compound	space group	theory	theoretical E_gap [eV]
rhombohedral BiAlO3	R3c	PW91	2.88